Simulation summary

LaGdS3 (Pnma) / DFT (r2SCAN) / Curie Weiss temperature -6.3 K